DFT results

HfZrO4 (Pmn21)
functional: r2SCAN
total (electronic + ionic) dielectric constant: 27.1
experimental value: Hf0.5Zr0.5O2 (alloy, Pca21): static permittivity 33.66 (at 100 kHz, 12 nm ALD ferroelectric film between TiN electrodes, annealed at 500 °C, from butterfly-shaped voltage sweep, capacitance-voltage)

Na2BiSbSe4 (P2/m)
functional: PBEsol
remark: doubtful
total (electronic + ionic) dielectric constant: 51.2

Cs2SeF2Br2Cl2 (Fmmm)
functional: r²SCAN+D3(BJ)-ATM
total (electronic + ionic) dielectric constant: 7.4

CaPbF6 (Fm-3m), 6 GPa
functional: PBEsol
total (electronic + ionic) dielectric constant: 6.5